We ran GGA-PBEsol on a V_Si^0 center in MgZnSiO4 (Imma) (supercell of 28 atoms) and found that its mean outward shift of the defect site's first shell of neighbours is 0.340 Å and its largest shift of a host atom is 0.356 Å.